Calculated properties

[MS-PBEl] tetragonal Zn₄PdHf in #123 (remark: doubtful: it includes the strain energy of another functional's geometry): E_form = -0.28 eV per atom
[EV93] orthorhombic Nb₃Ti₃Ge₄ in #38, neutral germanium monovacancy (VGe) (site 1 of 3), 40-atom cell: N(E) within ~0.4 eV of E_F = 0.535 states/eV per atom
[PET-MAD-S 1.6 (machine-learned potential)] tetragonal AgRuSc₂C in #123, nitrogen dopant on a carbon site (NC), 1 in 6: substitution energy = -1.94 eV
[DFT-PBEsol] monoclinic Sn₄Au₂NiPd in #10: N(E) within ~0.4 eV of E_F = 0.413 states/eV per atom